{"formula": "YAlO3", "sg": "Pnma", "case": "Pb substituting for Y, 1 in 8", "xc": "LDA", "computed largest E_g near the Fermi energy [eV]": 4.079, "computed ε(lowest unoccupied) − ε(highest occupied) [eV]": 0.000}
{"formula": "Cu5Pd3Sn3", "sg": "Cm, monoclinic", "xc": "HSE06", "formation energy from the elements [eV/atom]": -0.32}
{"formula": "Sb2S3", "sg": "P21/c, monoclinic", "xc": "rVV10", "computed lowest direct band-gap energy E_dir [eV]": 1.328, "measured": "Sb2S3 (Pnma): smallest direct gap 1.72 eV (single crystal, optical absorption)"}
{"formula": "Cd2SeTe", "sg": "P4/nmm", "case": "(100) surface, 4.2 Å film", "xc": "PBEsol", "surface energy per unit area [J/m2]": 0.34}
{"formula": "KNa3O2", "sg": "Imma, orthorhombic", "xc": "MACE-MPA-0 (machine-learned potential)", "isotropic aggregate V_S [km s⁻¹]": 2.784, "θ_D^el [K]": 344.6}
{"formula": "ScHfZr2", "sg": "P4/mmm", "case": "Y substituting for Hf, 1 in 8", "xc": "r2SCAN", "D(E) averaged from about 0.4 eV below to about 0.4 eV above E_F [states/eV per atom]": 1.339}
{"formula": "Ba2F2BrI", "sg": "P4mm, tetragonal", "case": "neutral V(Br) center, supercell size: 24 atoms", "xc": "HSE06", "computed largest E_g near the Fermi energy [eV]": 3.976, "computed ε(lowest unoccupied) − ε(highest occupied) [eV]": 0.870, "total magnetization of the cell [Bohr magnetons]": 1, "largest single-site spin moment (m_max) [Bohr magnetons]": 0.019}
{"formula": "CrAsTe", "sg": "Pca21, orthorhombic", "case": "(100) face, 12.6 Å slab", "xc": "PBEsol", "surface energy per unit area [J/m2]": 0.82}